Computed values

crystal & case & theory & remark & C44 [GPa] & C55 [GPa] & C66 [GPa] \\
\hline
polar orthorhombic (Pca21) ZrO2 with Ba on 6.25% of the cation sites and compensating vacancies on 3.12% of the O sites & (111) film at 0% biaxial strain, one quasi-random Zr30Ba2O62 cell, single domain, axis 1 the long one and 3 along the polarization as counted from fluorite & DFT-LDA & not checked against measurements & 82 & 80 & 102 \\
polar Pca2₁ HfO$_2$ containing Sc on 6.25% of cation sites together with compensating O-site vacancies on 1.56% of O sites & Hf$_{30}$Sc$_2$O$_{63}$ SQS (one configuration), (111) film, in-plane strain +3% biaxial, single domain, long axis labelled 1, polarization axis labelled 3 with its sense taken from the fluorite parent & DFT (PBEsol) & not checked against measurements & 70 & 30 & 83 \\
ZrO$_2$:(Ga,Ta) in the polar Pca2₁ phase, on 3.12% and 3.12% of cation sites respectively & 0 GPa, Zr$_{30}$GaTaO$_{64}$ quasirandom supercell, single configuration, single domain, 1-axis on the long axis, 3-axis on the polarization vector as defined from cubic fluorite & HSE06 hybrid DFT & not checked against measurements & 85 & 75 & 114 \\
ZrO$_2$:(Mg,W) in the polar Pca2₁ phase, on 3.12% and 3.12% of cation sites respectively & 0 GPa, Zr$_{30}$MgWO$_{64}$ quasirandom supercell, single configuration, single domain, 1-axis on the long axis, 3-axis on the polarization vector as defined from cubic fluorite & r2SCAN meta-GGA & not checked against measurements & 82 & 76 & 112 \\
polar orthorhombic (Pca21) HfO2 with Gd on 6.25% of the cation sites and F on 3.12% of the anion sites & stress-free, one quasi-random Hf30Gd2O62F2 cell, single domain, axis 1 the long one and 3 along the polarization as counted from fluorite & HSE06 hybrid DFT & not checked against measurements & 93 & 83 & 125 \\
polar Pca2₁ Hf$_{0.5}$Zr$_{0.5}$O$_2$ containing Y on 6.25% of cation sites together with compensating O-site vacancies on 1.56% of O sites & Hf$_{15}$Zr$_{15}$Y$_2$O$_{63}$ SQS (one configuration), (111) film, in-plane strain +2% biaxial, single domain, long axis labelled 1, polarization axis labelled 3 with its sense taken from the fluorite parent & DFT-LDA & not checked against measurements & 78 & 65 & 102 \\
polar orthorhombic (Pca21) HfO2 with Nd on 6.25% of the cation sites and compensating vacancies on 1.56% of the O sites & (111) film at 0% biaxial strain, one quasi-random Hf30Nd2O63 cell, single domain, axis 1 the long one and 3 along the polarization as counted from fluorite & DFT-LDA & not checked against measurements & 90 & 88 & 124 \\
ferroelectric ZrO$_2$ (space group Pca2_1) with yttrium on 12.5% of the cation sites filling contiguous a-normal cation layers in succession and compensated by vacancies on 3.12% of the oxygen sites & fully relaxed Zr$_{28}$Y$_4$O$_{62}$ supercell, single-domain, x_1 along the long axis and x_3 along P, with P referenced to fluorite & r2SCAN+rVV10 & not checked against measurements; the polar phase is strongly distorted & 63 & 62 & 88 \\
oxygen-deficient, yttrium-doped HfO$_2$ in the polar Pca21 structure (compensating vacancies on 1.56% of O sites, dopants on 6.25% of cation sites and filling adjacent cation layers one by one along the c axis) & fully relaxed Hf$_{30}$Y$_2$O$_{63}$ supercell, single-domain, x_1 along the long axis and x_3 along P, with P referenced to fluorite & r2SCAN meta-GGA & not checked against measurements & 90 & 84 & 123 \\
Ce-doped polar orthorhombic ZrO$_2$ (Pca2₁) with Ce on 6.25% of cation sites & 0 GPa, Zr$_{30}$Ce$_2$O$_{64}$ quasirandom supercell, single configuration, single domain, 1-axis on the long axis, 3-axis on the polarization vector as defined from cubic fluorite & HSE06 hybrid DFT & not checked against measurements & 87 & 77 & 115 \\
polar Pca2₁ Hf$_{0.5}$Zr$_{0.5}$O$_2$ containing Lu on 6.25% of cation sites together with compensating O-site vacancies on 1.56% of O sites & Hf$_{15}$Zr$_{15}$Lu$_2$O$_{63}$ SQS (one configuration), (111) film, in-plane strain 0% biaxial, single domain, long axis labelled 1, polarization axis labelled 3 with its sense taken from the fluorite parent & DFT (PBEsol) & not checked against measurements & 80 & 79 & 114 \\
polar orthorhombic (Pca2_1) HfO$_2$, Gd on 6.25% of cation sites, Ce on 3.12% of cation sites, compensating O vacancies on 1.56% of O sites & 0 GPa, Hf$_{29}$Gd$_2$CeO$_{63}$ quasirandom supercell, single configuration, single domain, 1-axis on the long axis, 3-axis on the polarization vector as defined from cubic fluorite & DFT-LDA & not checked against measurements & 87 & 87 & 120 \\
polar orthorhombic HfO$_2$ containing Sn on 3.12% of cation sites and uncompensated V_O on 3.12% of O sites & 0 GPa, Hf$_{31}$SnO$_{62}$ quasirandom supercell, single configuration, single domain, 1-axis on the long axis, 3-axis on the polarization vector as defined from cubic fluorite & HSE06 hybrid DFT & not checked against measurements & 93 & 85 & 117 \\
polar Pca2₁ HfO$_2$ containing Sr on 3.12% of cation sites together with compensating O-site vacancies on 1.56% of O sites & Hf$_{31}$SrO$_{63}$ SQS (one configuration), (111) film, in-plane strain -2% biaxial, single domain, long axis labelled 1, polarization axis labelled 3 with its sense taken from the fluorite parent & DFT (PBEsol) & not checked against measurements & 90 & 92 & 127 \\
polar Pca2₁ HfO$_2$ containing Pb on 3.12% of cation sites together with compensating O-site vacancies on 1.56% of O sites & 0 GPa, Hf$_{31}$PbO$_{63}$ quasirandom supercell, single configuration, single domain, 1-axis on the long axis, 3-axis on the polarization vector as defined from cubic fluorite & r2SCAN+rVV10 & not checked against measurements & 95 & 93 & 128 \\
polar Pca2₁ HfO$_2$ containing Mg on 3.12% of cation sites together with compensating O-site vacancies on 1.56% of O sites & Hf$_{31}$MgO$_{63}$ SQS (one configuration), (001) film, in-plane strain -1% biaxial, single domain, long axis labelled 1, polarization axis labelled 3 with its sense taken from the fluorite parent & DFT (PBEsol) & not checked against measurements & 87 & 90 & 130 \\
polar orthorhombic (Pca21) HfO2 with Nb on 3.12% of the cation sites and N on 1.56% of the anion sites & stress-free, one quasi-random Hf31NbO63N cell, single domain, axis 1 the long one and 3 along the polarization as counted from fluorite & DFT (PBEsol) & not checked against measurements & 91 & 92 & 133 \\
polar Pca2₁ Hf$_{0.5}$Zr$_{0.5}$O$_2$ containing Ca on 3.12% of cation sites together with compensating O-site vacancies on 1.56% of O sites & Zr$_{16}$Hf$_{15}$CaO$_{63}$ SQS (one configuration), (001) film, in-plane strain +2% biaxial, single domain, long axis labelled 1, polarization axis labelled 3 with its sense taken from the fluorite parent & DFT-LDA & not checked against measurements & 82 & 76 & 106 \\
polar Pca2₁ ZrO$_2$ containing Al on 6.25% of cation sites together with compensating O-site vacancies on 1.56% of O sites & Zr$_{30}$Al$_2$O$_{63}$ SQS (one configuration), (001) film, in-plane strain -3% biaxial, single domain, long axis labelled 1, polarization axis labelled 3 with its sense taken from the fluorite parent & r2SCAN meta-GGA & not checked against measurements & 70 & 72 & 118 \\
polar orthorhombic (Pca21) Hf0.5Zr0.5O2 & (011) film at +2% biaxial strain, one quasi-random Hf16Zr16O64 cell, single domain, axis 1 the long one and 3 along the polarization as counted from fluorite & r2SCAN+rVV10 & not checked against measurements & 89 & 76 & 119 \\
Pca2₁ HfO$_2$ & single-domain (101) epitaxial film at +2% in-plane biaxial strain, 1 ∥ long axis, 3 ∥ polarization defined relative to the fluorite phase & DFT-LDA & not checked against measurements & 88 & 86 & 128 \\
ferroelectric orthorhombic (Pca2_1) Hf$_{0.75}$Zr$_{0.25}$O$_2$ with 4.69% uncompensated oxygen vacancies (per O site) & 0 GPa, Hf$_{24}$Zr$_8$O$_{61}$ quasirandom supercell, single configuration, single domain, 1-axis on the long axis, 3-axis on the polarization vector as defined from cubic fluorite & r2SCAN+rVV10 & not checked against measurements & 92 & 92 & 132 \\
polar orthorhombic (Pca21) HfO2 with uncompensated vacancies on 3.12% of the O sites & (001) film at -2% biaxial strain, Hf32O62 cell, single domain, axis 1 the long one and 3 along the polarization as counted from fluorite & r2SCAN+rVV10 & not checked against measurements & 102 & 110 & 159 \\
polar Pca2₁ Hf$_{0.5}$Zr$_{0.5}$O$_2$ containing Ba on 3.12% of cation sites together with compensating O-site vacancies on 1.56% of O sites & Zr$_{16}$Hf$_{15}$BaO$_{63}$ SQS (one configuration), (001) film, in-plane strain -1% biaxial, single domain, long axis labelled 1, polarization axis labelled 3 with its sense taken from the fluorite parent & DFT-LDA & not checked against measurements & 90 & 94 & 130 \\
polar Pca2₁ ZrO$_2$ containing Sc on 6.25% of cation sites together with compensating O-site vacancies on 1.56% of O sites & Zr$_{30}$Sc$_2$O$_{63}$ SQS (one configuration), (001) film, in-plane strain +3% biaxial, single domain, long axis labelled 1, polarization axis labelled 3 with its sense taken from the fluorite parent & DFT (PBEsol) & not checked against measurements & 68 & 44 & 74 \\
polar Pca2₁ HfO$_2$ containing La on 6.25% of cation sites together with compensating O-site vacancies on 1.56% of O sites & Hf$_{30}$La$_2$O$_{63}$ SQS (one configuration), (111) film, in-plane strain -1% biaxial, single domain, long axis labelled 1, polarization axis labelled 3 with its sense taken from the fluorite parent & DFT-LDA & not checked against measurements & 93 & 92 & 126 \\
polar orthorhombic (Pca21) ZrO2 with Mg on 6.25% of the cation sites and compensating vacancies on 3.12% of the O sites & stress-free, one quasi-random Zr30Mg2O62 cell, single domain, axis 1 the long one and 3 along the polarization as counted from fluorite & r2SCAN meta-GGA & not checked against measurements & 66 & 63 & 88 \\
Pca2_1 ZrO$_2$:Y with 6.25% Y on the cation sublattice and 1.56% compensating plus 1.56% uncompensated V_O on the O sublattice & 0 GPa, Zr$_{30}$Y$_2$O$_{62}$ quasirandom supercell, single configuration, single domain, 1-axis on the long axis, 3-axis on the polarization vector as defined from cubic fluorite & r2SCAN meta-GGA & not checked against measurements & 78 & 70 & 102 \\
polar orthorhombic (Pca21) HfO2 with Lu on 6.25% of the cation sites and compensating vacancies on 1.56% of the O sites & (001) film at 0% biaxial strain, one quasi-random Hf30Lu2O63 cell, single domain, axis 1 the long one and 3 along the polarization as counted from fluorite & r2SCAN meta-GGA & not checked against measurements & 90 & 83 & 123 \\
Pca2_1 Hf$_{0.5}$Zr$_{0.5}$O$_2$:Mg with 3.12% Mg on the cation sublattice and 1.56% compensating plus 3.12% uncompensated V_O on the O sublattice & 0 GPa, Zr$_{16}$Hf$_{15}$MgO$_{61}$ quasirandom supercell, single configuration, single domain, 1-axis on the long axis, 3-axis on the polarization vector as defined from cubic fluorite & DFT-LDA & not checked against measurements & 78 & 83 & 118 \\
polar orthorhombic ZrO$_2$ containing Sn on 6.25% of cation sites and uncompensated V_O on 1.56% of O sites & 0 GPa, Zr$_{30}$Sn$_2$O$_{63}$ quasirandom supercell, single configuration, single domain, 1-axis on the long axis, 3-axis on the polarization vector as defined from cubic fluorite & HSE06 hybrid DFT & not checked against measurements & 83 & 69 & 107 \\
Gd/F co-substituted polar orthorhombic ZrO$_2$, Gd at 6.25% of the cation sublattice and F at 3.12% of the anion sublattice & 0 GPa, Zr$_{30}$Gd$_2$O$_{62}$F$_2$ quasirandom supercell, single configuration, single domain, 1-axis on the long axis, 3-axis on the polarization vector as defined from cubic fluorite & r2SCAN+rVV10 & not checked against measurements & 82 & 82 & 117 \\